Simulation summary

rev-vdW-DF2 predicts that In₄S₃Se₂Te in Cm, No. 8 has a cell length a of 6.914 Å, a b of 3.906 Å, a lattice parameter c of 18.88 Å, a density ρ of 5.478 g/cm3, a mean nearest-neighbour distance of 2.635 Å and an angle β between the conventional lattice vectors a and c of 90.04 °.

HSE06 gives B20 iron monosilicide a cell length a of 4.383 Å, a density ρ of 6.622 g/cm3, a mean nearest-neighbour distance of 2.240 Å, a smallest first-neighbour distance of iron of 2.240 Å and a maximum distance from Fe to its first-shell neighbors of 2.687 Å. In the lab, FeSi (P213) shows a = 4.483 Å and a density of 6.162 g/cm³ (X-ray).